First-principles data

Crystal & Space group & Case & Theory & Remark & Result \\
\hline
Co3Ni2Pt & - & (001) thin film, around 10 Å in thickness & DFT-r2SCAN & doubtful & spin polarisation near the Fermi level -70.12 % \\
M'-yttrium tantalate & - & Rh_Ta, site fraction 1/4 & DFT-PBEsol & - & net spin moment of the cell 2 μB; largest spin moment on one atom 0.848 μB \\
AgMg2Y & No. 44 & - & DFT-PBEsol & - & density of states within about 0.4 eV of the Fermi level 0.582 states/eV per atom; shear modulus (Hill average) 26.75 GPa; Young's modulus (Hill average) 69.29 GPa; Poisson's ratio (Hill average) 0.295; longitudinal speed of sound in a polycrystal 4.417 km/s; transverse speed of sound in a polycrystal 2.381 km/s \\
Al15Co4GeMn12 & No. 107 & - & DFT-PBEsol & - & density of states within about 0.4 eV of the Fermi level 0.543 states/eV per atom; spin polarisation near the Fermi level -31.47 %; largest spin moment on one atom 2.262 μB \\
BrIO2Y2 & No. 99 & - & HSE06+D3(BJ) & - & calculated widest gap near the Fermi level 4.572 eV; calculated gap between filled and empty levels 4.572 eV \\
Cr2O8TaZr & No. 65 & F_O (next to 2 Cr and 1 Ta), site fraction 1/16 & DFT-r2SCAN & - & density of states within about 0.4 eV of the Fermi level 0.184 states/eV per atom; spin polarisation near the Fermi level 100 %; net spin moment of the cell 11 μB; largest spin moment on one atom 2.413 μB \\
(0001)-oriented Al4Co2Ir surface & No. 166 & thickness t = 6.5 Å & r2SCAN+rVV10 & - & work function 4.53 eV \\
(10-10)-oriented KNaRbSb surface & No. 164 & thickness t = 9.7 Å & DFT-PBEsol & - & surface energy 0.43 J/m² \\
(001)-oriented Bi2CSc2Ti2 surface & No. 139 & thickness t = 22.3 Å & DFT-r2SCAN & - & work function 3.09 eV \\
CHfZr & No. 156 & N_C, site fraction 1/9 & DFT-r2SCAN & - & substitution energy -1.86 eV \\
Pt3Te2 & R32 & - & PET-MAD-S 1.6 (machine-learned potential) & - & volume 21.2 Å³ per atom \\
Sc4Rh2CoZn & R-3m & La substituting for Sc (next to 1 Co, 4 Rh, 6 Sc and 3 Zn), 1 in 16 & DFT-r2SCAN & - & substitution energy 1.34 eV \\
Nb2FeB2 & P4/mbm & neutral Fe vacancy, 30-atom cell, from the pure elements & PET-OMat-S (machine-learned potential) & - & formation energy 1.97 eV \\
(010)-oriented Ga3NPSb surface & No. 8 & thickness t = 5.6 Å & DFT-r2SCAN & - & electron affinity 4.44 eV \\
LiVTiSe4 & Cm & (010) surface, 5.2 Å film & MACE-MPA-0 (machine-learned potential) & - & surface energy 0.45 J/m² \\
Zr2VS4Te2 & Cm & - & DFT-r2SCAN & - & density of states within about 0.2 eV of the Fermi level 0.394 states/eV per atom; spin polarisation near the Fermi level 67.25 %; largest spin moment on one atom 1.482 μB \\